Compound  Symmetry  Case  Method  Remark  Result
In<sub>5</sub>P<sub>2</sub>Sb<sub>3</sub>(010) surface  #71  5.8 Å film  DFT (r2SCAN)  -  near-Fermi-level density of states (DOS, window half-width ≈ 0.2 eV) 0.541 states/eV per atom
Fe2Co  I4/mmm  -  DFT-PBEsol  -  E<sub>f</sub> -0.02 eV/atom
Hf6RuIn2  P-62m  -  hybrid DFT (HSE06)  -  near-Fermi-level density of states (DOS, window half-width ≈ 0.4 eV) 0.753 states/eV per atom
silver zinc phosphate  #82  -  SevenNet-0 (machine-learned potential)  without LO-TO splitting  top zone-centre optical mode 953 cm-1
Zr<sub>3</sub>In<sub>4</sub>  #127  -  DFT-PBEsol  -  E<sub>f</sub> -0.19 eV/atom
MnPt<sub>2</sub>Ag  #123  neutral antisite Pt on the Ag sublattice (Pt<sub>Ag</sub>), 32-atom cell  DFT (r2SCAN)  -  near-Fermi-level density of states (DOS, window half-width ≈ 0.4 eV) 0.479 states/eV per atom; total magnetic moment per cell 0.000 μB; largest atomic spin magnetic moment 4.091 μB
Ir<sub>3</sub>Pt  #123  substitutional Fe impurity at the Pt site (Fe<sub>Pt</sub>), 1 in 8  DFT (r2SCAN)  -  lattice parameter a 2.730 angstrom; c 7.730 angstrom; average distance from the dopant site to its 12 nearest neighbors 2.726 angstrom; per-atom volume change ΔV/V<sub>0</sub> -0.531 %
TiZnGa  -  (11-20) surface slab, about 8 Å thick, with In for the outermost Ga  DFT-PBEsol  -  mean nearest-neighbour distance 2.578 angstrom; thickness between the outermost atoms 7.077 angstrom; nearest-neighbour distance from a substitution site to the rest of the slab 2.659 angstrom
Ir4In3Sn3  P2/m  -  hybrid DFT (HSE06)  -  E<sub>f</sub> -0.30 eV/atom
CN  #58  substitutional Se impurity at the C site (Se<sub>C</sub>), 6.25% Se  MS-PBEl  -  computed widest band gap in the vicinity of the Fermi level 1.589 eV; computed ε(lowest unoccupied) − ε(highest occupied) 1.589 eV
RhNiCu2  C2/m  (010) surface, 7.7 Å film  hybrid DFT (HSE06)  -  magnetic moment per atom 0.46 Bohr magnetons per atom
VCr<sub>5</sub>  #65  neutral Cr vacancy (Vac<sub>Cr</sub>) (next to 8 Cr), 24-atom cell, V-rich  vdW-DF-C09  doubtful: it includes the strain energy of another functional's geometry  energy of formation 3.69 eV